When H interstitial in amorphous Ga2O3 (realization no. 7 of the 180-atom cell) is calculated with r2SCAN + transition-state theory (remark: a learned potential made the glass; not checked against measurements), the D(H⁺)/D(D⁺) at 100 °C is 1.9, the D(H⁺)/D(D⁺) at 200 °C is 1.7, the D(H⁺)/D(D⁺) at 300 °C is 1.5 and the D(H⁺)/D(D⁺) at 400 °C is 1.5. We ran r2SCAN + transition-state theory on H interstitial in amorphous InGaZnO4 (realization no. 5 of the 168-atom cell) (remark: a learned potential made the glass; not checked against measurements) and found that its D(H⁺)/D(D⁺) at 100 °C is 1.6, its D(H⁺)/D(D⁺) at 200 °C is 1.4, its D(H⁺)/D(D⁺) at 300 °C is 1.3 and its D(H⁺)/D(D⁺) at 400 °C is 1.3.